DFT results

Nb5Ir intermetallic [Cmmm], at a pressure of 12 GPa / DFT (PBEsol) / atomic volume: 15.9 A^3/atom
PtBiS (platinum bismuth sulfide) [P213] / PET-MAD-S 1.6 (machine-learned potential) / G_Hill: 33.02 GPa / VRH-averaged elastic modulus E: 88.75 GPa / elastic stiffness coefficient c11: 141.8 GPa / elastic stiffness coefficient c12: 71.45 GPa / elastic stiffness coefficient c44: 31.64 GPa / isotropic Poisson ratio (VRH): 0.344